First-principles data

Ca-Si co-doped h-BN-like AlN (8.33% Ca, 8.33% Si of cation sites), constrained to be planar (in-plane lattice fixed to that of wurtzite (0001) at -2% biaxial strain, one Al40Ca4Si4N48 special quasirandom structure) was studied in DFT (PBEsol) (remark: not checked against measurements), where its relative energy (wurtzite film = 0) equals 583.1 meV per formula unit.
Within a collision-limit estimate on CCSD(T)//PBE0-D3(BJ), the gas-phase reaction GeCl3(OH) → GeCl2(OH) + Cl (remark: not checked against measurements) is found to have a log₁₀ of the upper-bound high-pressure-limit rate coefficient in s⁻¹ at 200 °C of -24.7, a log₁₀ of the upper-bound high-pressure-limit rate coefficient in s⁻¹ at 300 °C of -17.4 and a log₁₀ of the upper-bound high-pressure-limit rate coefficient in s⁻¹ at 400 °C of -12.2.
the product complex of the gas-phase protolysis Al(CH3CH(CH3)O)(CH3)2 + HCOOH → Al(HCOO)(CH3)2 + CH3CH(CH3)OH (multiplicity = 1) was studied in ωB97X-D3(BJ), where its d(H–O) for the bond formed by the reaction equals 1.02 Å and its Mayer bond order of the H–O bond formed in the reaction equals 0.77.
[Zn(C6H5O2)(H2O)4]+ in aqueous media (octahedral, singlet, ligand bound by 1 phenolic O and 1 phenolic OH, protonated at coordinated phenolic O; ligand, in any protonation state: catecholate) was studied in ωB97M-V/SMD//B3LYP-D4 with no outer waters, where its Wiberg bond order from Zn to the ligand's phenolic O equals 0.18, its Wiberg bond order from Zn to the ligand's phenolic OH equals 0.08, its smallest WBI between Zn and a coordinated water molecule equals 0.10 and its max. WBI(Zn–OH2) equals 0.12.